Calculated properties

At the hybrid DFT (HSE06) level, a Cl(Te) center (next to 2 Cd and 2 Zn) in tetragonal ordered Cd0.25Zn0.75Te (P-4m2) (1 in 16) shows a computed widest DOS gap near the Fermi level E_F of 1.431 eV and a computed gap between the highest occupied and lowest unoccupied levels of 0.000 eV.
Measurements on NaMnBi (P4/nmm) find an ordered moment of 4.58 μB (PbFCl type, for Mn, extrapolated to 0 K). At the hybrid DFT (HSE06) level, tetragonal NaMnBi (P4/nmm) shows a computed widest DOS gap near the Fermi level E_F of 1.135 eV, a computed gap between the highest occupied and lowest unoccupied levels of 1.135 eV and a largest atomic spin magnetic moment of 4.430 μ_B.
At the HSEsol level, a V(Cl)^{0} center (site 1 of 3) in monoclinic TlZnCl3 (Cc) (30-atom cell) shows a computed widest DOS gap near the Fermi level E_F of 2.440 eV, a computed gap between the highest occupied and lowest unoccupied levels of 1.550 eV, a net spin magnetization integrated over the cell of 1 μ_B and a largest atomic spin magnetic moment of 0.232 μ_B.
At the PBE0-1/3 level, orthorhombic Ca2CdBi2 (Cmc2_1) shows a computed widest DOS gap near the Fermi level E_F of 1.418 eV and a computed gap between the highest occupied and lowest unoccupied levels of 1.418 eV.